Computed values

At the r2SCAN level, Cd2Re2O7 in Fd-3m, cubic shows a Cd-site V_zz of -18.6 ×10²¹ V/m², an EFG asymmetry parameter η at the Cd site of 0.16, a Re-site V_zz of -10.1 ×10²¹ V/m², an EFG asymmetry parameter η at the Re site of 0.04, a magnitude of C_Q(Re) of 472 MHz and a highest Re NQR frequency of 142 MHz. According to r2SCAN, TlPdPu2S4 in Cmcm, orthorhombic has a Tl-site V_zz of 6.31 ×10²¹ V/m² and an EFG asymmetry parameter η at the Tl site of 0.40.